Computed values

## gallium tantalate (GaTaO4) [Cmmm, orthorhombic]
DFT (r2SCAN) results
mean longitudinal polar phonon: 76 meV

## silver magnesium indium sulfide AgMg2InS4 [Cm, monoclinic]
DFT (r2SCAN) results
mean longitudinal polar phonon: 35 meV

## Ga2Se2S [Cc, monoclinic]
DFT (r2SCAN) results
mean longitudinal polar phonon: 27 meV

## Cu2CdSiSe3S [Cm, monoclinic]
DFT (r2SCAN) results
mean longitudinal polar phonon: 26 meV

## TeSe4 [Cc, monoclinic]
r2SCAN+rVV10 and r2SCAN results
mean longitudinal polar phonon: 16 meV

## Cu6ZrWS8 [F-43m]
DFT (r2SCAN) results
mean longitudinal polar phonon: 36 meV

## spinel Y2CdSe4
r2SCAN+rVV10 and r2SCAN results
mean longitudinal polar phonon: 26 meV

## potassium scandium sulfide KScS2 [R-3m, rhombohedral]
DFT (r2SCAN) results
mean longitudinal polar phonon: 42 meV

## Sm3(BO3)S3 [P-1, triclinic]
DFT (r2SCAN) results
mean longitudinal polar phonon: 43 meV

## ordered Ba1.5Sr0.5NF [Cm, monoclinic]
DFT (r2SCAN) results
mean longitudinal polar phonon: 43 meV

## silicon (Si) [I-43m, cubic]
DFT (r2SCAN) results
mean longitudinal polar phonon: 48 meV

## ordered BaSe0.5S0.5 [R-3m, rhombohedral]
r2SCAN+rVV10 and r2SCAN results
mean longitudinal polar phonon: 27 meV

## rutile tin dioxide [P42/mnm, tetragonal]
DFT (r2SCAN) results
mean longitudinal polar phonon: 72 meV

## BaZnOTe [P63mc]
r2SCAN+rVV10 and r2SCAN results
mean longitudinal polar phonon: 30 meV

## calcium scandate (CaSc2O4) [Fd-3m, cubic]
DFT (r2SCAN) results
mean longitudinal polar phonon: 77 meV

## LaAgSnTe3 [P21/m]
r2SCAN+rVV10 and r2SCAN results
mean longitudinal polar phonon: 17 meV